{"formula": "TaNbCN(11-20) surface", "sg": "R3m", "case": "6.3 Å thin film", "xc": "optB88-vdW", "density of states within about 0.2 eV of the Fermi level [states/eV per atom]": 0.578}
{"formula": "Hf3Ge2(100) surface", "sg": "P4/mbm", "case": "3.5 Å thin film", "xc": "GGA-PBE", "density of states within about 0.2 eV of the Fermi level [states/eV per atom]": 1.293}
{"formula": "NiFe(11-20) surface", "sg": "P-6m2", "case": "6.2 Å thin film", "xc": "r²SCAN", "remark": "doubtful", "density of states within about 0.2 eV of the Fermi level [states/eV per atom]": 0.671, "spin polarisation near the Fermi level [%]": -59.63}
{"formula": "LaPd2Ge2", "sg": "I4/mmm", "xc": "GGA-PBE", "density of states within about 0.2 eV of the Fermi level [states/eV per atom]": 0.555}
{"formula": "PtAuSn2(11-20) surface", "sg": "P-3m1", "case": "6.4 Å thin film", "xc": "GGA-PBE", "density of states within about 0.2 eV of the Fermi level [states/eV per atom]": 0.589}
{"formula": "CoAg(10-10) surface", "sg": "R-3m", "case": "3.9 Å thin film", "xc": "GGA-PBE", "density of states within about 0.2 eV of the Fermi level [states/eV per atom]": 1.627, "spin polarisation near the Fermi level [%]": -80.34, "largest spin moment on one atom [μB]": 1.932}
{"formula": "AuIn2Sb2", "sg": "P2/c", "case": "(001) surface, 8.6 Å film", "xc": "PBE+D3(BJ)", "density of states within about 0.2 eV of the Fermi level [states/eV per atom]": 0.374}
{"formula": "BaCo2As2(101) surface", "sg": "I4/mmm", "case": "7.4 Å thin film", "xc": "WC", "density of states within about 0.2 eV of the Fermi level [states/eV per atom]": 0.574, "largest spin moment on one atom [μB]": 0.001}
{"formula": "NbMo5(010) surface", "sg": "Cmmm", "case": "8.9 Å thin film", "xc": "GGA-PBE", "density of states within about 0.2 eV of the Fermi level [states/eV per atom]": 0.862}
{"formula": "Ti2HgSn", "case": "(110)-oriented slab, ~7 Å thick ({101} of the parent tetragonal lattice)", "xc": "revPBE", "density of states within about 0.2 eV of the Fermi level [states/eV per atom]": 1.306}
{"formula": "B20 NiSi", "sg": "P213", "case": "(001) surface, 8.9 Å film", "xc": "LDA", "density of states within about 0.2 eV of the Fermi level [states/eV per atom]": 0.308}